Computed values

Hf2O8VZr (No. 111) was studied in mBEEF, where its total magnetic moment per atom equals 0.08 μB per atom.